First-principles data

Task: estimate the r²SCAN result for hexagonal YGaO3 (space group P6_3cm, No. 185).
Answer: phonon thermal conductivity κ_ph in the direction where it is highest, from the Boltzmann equation with r2SCAN at 300 K 14.67 W/(m·K)

Q: What does HSE give for Hg3(AsO4)2 (space group R-3m, No. 166)?
A: The theoretical bandgap energy is 1.42 eV.

Q: What does strained cells' stresses (r2SCAN+rVV10) give for NbSe2I2 (space group C2/m, No. 12)?
A: The longitudinal modulus used as AMSET input is 40 GPa.

Q: What does ensemble Monte Carlo (on r2SCAN's valleys corrected by HSE06, with an input set by hand) give for chalcopyrite AgGaSe2 (bands: hse06, direction: fastest, kelvin: 300, field: 100, length: 50, mass: 0.14, screening: 0.04) (remark: with an input chosen by hand)?
A: The maximum of the electron velocity–field curve is 1.55 10⁷ cm/s, the applied field needed to bring electrons to 90% of their highest drift velocity is 22 kV/cm, the electron peak-velocity field is 30 kV/cm, the relative decrease in electron velocity between the peak-velocity field and twice that field is 32 %, the v_drift (electrons, F = 100 kV/cm) is 0.72 10⁷ cm/s and the ensemble-averaged electron energy at a field strength of 100 kV/cm is 0.978 eV.

Task: estimate the optB86b-vdW result for PdSbSe (space group P2_13, No. 198).
Answer: heat of formation -0.41 eV atom⁻¹

Task: estimate the r2SCAN, from the optical spectrum result for Sc2PdIn8 (space group P4/mmm, No. 123).
Answer: Drude plasma energy ħω_p 4.94 eV

Task: estimate the HSE result for Cu2ZnSiSe2S2 (space group C2).
Answer: theoretical minimum direct band gap 2.42 eV

Task: estimate the Boltzmann equation in r2SCAN, with Mn's mass set to 127.6 result for MgMnTe2 (space group P-4m2) (temperature: 300, mass of: Mn, mass: 127.6) (remark: without scattering by spins).
Answer: κ_l,avg (300 K, BTE, r2SCAN, mass of one element modified) 7.03 W/(m·K), lattice thermal conductivity along the most conductive direction at 300 K (BTE, r2SCAN, atomic mass of one element changed) 7.12 W/(m·K), r2SCAN BTE phonon thermal conductivity κ_ph in the direction of poorest heat conduction at 300 K, with one element assigned a different mass 6.84 W/(m·K), ratio of maximum to minimum directional lattice thermal conductivity at 300 K from the Boltzmann transport equation with r2SCAN and an altered atomic mass for one element 1.04, κ_lat (avg., isotopically pure, 300 K, r2SCAN-BTE, mass of one element modified) 7.14 W/(m·K) and κ_L along a at 300 K (BTE, r2SCAN, one element's mass modified) 7.12 W/(m·K)

Q: What does r2SCAN's bands fitted to HSE06's (with spin-orbit coupling) give for Ga3AlSe4 (space group P6_3mc, No. 186)?
A: The E_g of the adopted band structure in HSE06 with spin-orbit interaction is 1.80 eV.

Q: What does r2SCAN+rVV10 with independent particles and HSE06's gap, where absorption reaches 1 per μm give for K2AgRhBr6 (space group P-3m1) (remark: by direct transitions alone, 0.22 eV above the indirect gap)?
A: The photon energy at α = 1 × 10⁴ cm⁻¹ is 2.48 eV.

Task: estimate the r²SCAN result for the In3AsP2(010) surface (space group Cc, No. 9).
Answer: IP 5.30 eV

Task: estimate the HSE06+D3 result for ZnAlSbTe (space group R3m).
Answer: theoretical minimum direct band gap 2.16 eV, theoretical electronic band gap E_g with SOC included 1.91 eV, ρ 5.10 g/cm3 and decomposition energy (negative if stable) 11 meV per atom

Task: estimate the r2SCAN with the coupling to phonons result for Al4Se3S2 (space group C2/m, No. 12).
Answer: Sommerfeld coefficient γ (r2SCAN, SOC-corrected where applicable) 6.14 mJ/(mol K²)

Q: What does Boltzmann equation in r2SCAN+rVV10 give for Y3AuO (space group Cmcm, No. 63)?
A: The coherence fraction κ_C/(κ_P + κ_C) at 300 K from r2SCAN BTE calculations is 5.44 % and the mean ratio of phonon line width to phonon frequency at 300 K (DFT-BTE, r2SCAN) is 2.48 %.

Task: estimate the r2SCAN+U result for MgMnCr4O8 (space group F-43m).
Answer: highest longitudinal piezoelectric charge constant 0.2 pC/N, maximum longitudinal piezoelectric constant e_33 0.03 C/m², largest transverse piezoelectric stress coefficient e31,f of a film clamped in plane 0.03 C/m², hydrostatic piezoelectric coefficient d_h 0.0 pC/N and highest piezoelectric charge constant in shear 0.3 pC/N

Q: What does r²SCAN give for AgZn2InSe4 (space group I-42m)?
A: The ρ is 5.50 g/cm3, the decomposition energy (negative if stable) is 16 meV per atom and the E_coh per atom is 2.97 eV atom⁻¹.

Q: What does r2SCAN+rVV10 give for Rb2Se5 (space group P212121)?
A: The ρ is 4.29 g/cm3, the decomposition energy (negative if stable) is -13 meV per atom and the E_coh per atom is 2.88 eV atom⁻¹.

Task: estimate the r²SCAN result for PbBeGeO4 (space group Cm, No. 8).
Answer: compression modulus 82 GPa

Task: estimate the r²SCAN result for TaPd9Sn2 (space group P4/mmm, No. 123).
Answer: volume 15.8 Å3/atom

Task: estimate the r²SCAN result for the rocksalt InN(100) surface (space group Fm-3m, No. 225).
Answer: surface energy γ 1.00 J/m2

Q: What does r²SCAN give for MgSiAsP (space group Cc, No. 9) (temperature: 300)?
A: The c-axis κ_lat at 300 K from first-principles Boltzmann transport (r²SCAN) is 20.78 W/(m·K).

Q: What does the Boltzmann equation for a metal (r2SCAN, scaled by Ziman's formula, with PBEsol's spin-orbit correction) give for hcp Hf?
A: The phonon-limited resistivity at 77 K from the Ziman formula (r2SCAN, including any spin-orbit correction) is 6.27 uOhm cm.

Q: What does optB86b-vdW give for Sr2CuGa (space group R3m, No. 160)?
A: The ρ is 3.98 g/cm3, the decomposition energy (negative if stable) is 24 meV per atom and the DOS at the Fermi level is 0.82 per eV per atom.

Task: estimate the r2SCAN+rVV10 result for Sc5Sb3Te2 (space group Immm, No. 71).
Answer: volume 25.2 Å3/atom